Benchmark for NaZn3(H2AsO4)(AsO4)2 (C2/c)

Density. Calculations give 4.58 g/cm³ with DFT (r2SCAN). In the lab it is 4.49 g/cm³ (o'danielite, calculated from X-ray cell).